Calculated properties

GaSe(11-20) slab (P63/mmc, no. 194), 7.7 Å slab by PET-OMat-S (machine-learned potential) → E_surf -0.06 J/m2
MnP-type PdSi(010) slab, 5.2 Å slab by MACE-MPA-0 (machine-learned potential) → E_surf 1.30 J/m2
CsCl-type AgLi(110) slab (Pm-3m, no. 221), 13.4 Å slab by GGA-PBE → E_surf 0.61 J/m2
WCrB2(010) slab (Amm2, no. 38), 9.1 Å slab by GGA-PBE (remark: doubtful) → E_surf 3.87 J/m2
Cd4BeSe2Te3(010) slab (Cm, no. 8), 6.5 Å slab by MACE-MPA-0 (machine-learned potential) → E_surf 0.21 J/m2
SiO2 (Pna21), (010) surface, 14.1 Å film by GGA-PBE (remark: doubtful: it includes the strain energy of another functional's geometry) → E_surf 1.82 J/m2 [expt.: SiO2 (phase not stated): mean surface energy = 0.287 J/m²]
Rh(001) slab, 5.7 Å slab by DFT-LDA (remark: doubtful: it includes the strain energy of another functional's geometry) → E_surf 2.96 J/m2
D019 SnNi3(0001) slab, 4.3 Å slab by GGA-PBE → E_surf 1.32 J/m2
ordered Al0.5In0.5N(11-20) slab (R3m, no. 160), 6.6 Å slab by CHGNet 0.3.0 (machine-learned potential) → E_surf 0.87 J/m2
Co2W2BP(010) slab (Pmn21, no. 31), 5.8 Å slab by MACE-MPA-0 (machine-learned potential) → E_surf 2.60 J/m2
Ge3Si2C(100) slab (Imm2, no. 44), 7.2 Å slab by PBE+D3 → E_surf 1.03 J/m2
Ca4Sb2Se (P-6m2), (11-20) surface, 7.4 Å film by GGA-PBE (remark: doubtful: it includes the strain energy of another functional's geometry) → E_surf 0.60 J/m2
CrB4(110) slab (Immm, no. 71), 4.8 Å slab by GGA-PBE (remark: doubtful: it includes the strain energy of another functional's geometry) → E_surf 2.44 J/m2
ordered In0.25Ga0.75Sb(11-20) slab (R3m, no. 160), 11.2 Å slab by PET-MAD-S 1.6 (machine-learned potential) → E_surf 0.51 J/m2
SnTiO4(100) slab (I-4m2, no. 119), 5.7 Å slab by r²SCAN (remark: doubtful: it includes the strain energy of another functional's geometry) → E_surf 0.91 J/m2
CoNi2Si6 (Immm), (100) surface, 7.6 Å film by DFT-LDA (remark: doubtful: it includes the strain energy of another functional's geometry) → E_surf 1.80 J/m2
ordered Sr0.5Ca0.5(110) slab (P4/mmm, no. 123), 11.5 Å slab by PET-OMAD-S+D3(BJ) (machine-learned potential) → E_surf 0.51 J/m2
TaYBa2O6(110) slab (Fm-3m, no. 225), 9.0 Å slab by r²SCAN (remark: doubtful: it includes the strain energy of another functional's geometry) → E_surf 1.48 J/m2
cubic GeTe (Fm-3m), (100) surface, 6.0 Å film by rVV10 (remark: doubtful: it includes the strain energy of another functional's geometry) → E_surf 0.29 J/m2
FeCo(100) slab (Cmmm, no. 65), 7.0 Å slab by MACE-MPA-0 (machine-learned potential) → E_surf 2.58 J/m2
MoTaN2(100) slab (Imm2, no. 44), 5.8 Å slab by MACE-MPA-0 (machine-learned potential) → E_surf 2.08 J/m2
CuAl2(001) slab (C2/m, no. 12), 13.5 Å slab by GGA-PBE → E_surf 0.71 J/m2
ZnMg5O6(100) slab (C2/m, no. 12), 6.4 Å slab by MACE-MPA-0+D3(BJ) (machine-learned potential) → E_surf 1.23 J/m2
HfTiO4 (C2/m), (100) surface, 5.0 Å film by SevenNet-0+D3(BJ) (machine-learned potential) → E_surf 1.17 J/m2